Calculated properties

2H-aluminum nitride, oxygen–zirconium defect pair (O_N–Zr_Al), q = -1, point group Cs by PBEsol at r2SCAN's lattice -> average distance between the defect O atom and 2 neighboring Al atoms 1.785 Å